At the PBEsol+U level, CuInTe$_{2}$ [Pmn2$_{1}$, orthorhombic] (remark: doubtful: it includes the strain energy of another functional's geometry) shows an energy relative to the I$\bar{4}$2d phase of 49.33 meV per atom.